{"formula": "BaSc4RuIr3", "sg": "P4/nmm", "xc": "DFT-r2SCAN", "net spin moment [Bohr magnetons per atom]": 0.00}
{"formula": "GdZn7TiV15O48", "sg": "P1", "xc": "DFT-r2SCAN", "remark": "the magnetic order is undecided", "site magnetic moment (max.) [μB]": 6.84, "μ0M [T]": 0.10, "E(lowest non-FM order) − E(FM) [meV per magnetic atom]": 0.0}
{"formula": "Mn2Co2NiRhSn2", "sg": "P-4m2", "case": "neutral Co-site vacancy (V_Co), cobalt chemical potential at its upper limit", "xc": "DFT-r2SCAN", "formation energy [eV]": 0.41}
{"formula": "La3VO7", "sg": "Pnma", "case": "La-site Ca (Ca_La)", "xc": "r²SCAN, against HSE06's band edges", "EC − ED [eV]": 2.57, "energy of the defect's acceptor level (E_VBM = 0) [eV]": 1.04, "deepest defect level measured from the nearest band edge [eV]": 1.04}
{"formula": "C12As4N12BrF31", "sg": "P1", "xc": "HSE06+D3", "calculated electronic band gap [eV]": 4.89}
{"formula": "V3WO10", "sg": "Pm", "xc": "DFT-r2SCAN", "formation energy from the elements [eV per atom]": -2.43}
{"formula": "Ag2HgCl4", "sg": "Fd-3m", "xc": "r²SCAN+rVV10", "net spin moment [Bohr magnetons per atom]": 0.00}
{"formula": "CuAl3As2Se2", "sg": "P-4m2", "xc": "DFT-r2SCAN", "calculated electronic band gap [eV]": 1.40}